First-principles data

r2SCAN+rVV10 gives Na2BiInTe4 in P2/m a Te 5s orbital occupancy per atom of 1.8, a normalized first moment of the occupied Te 5s projected density of states about the VBM of -10.29 eV, a Te 5p orbital occupancy per atom of 4.6 and a normalized first moment of the occupied Te 5p projected density of states about the VBM of -1.71 eV.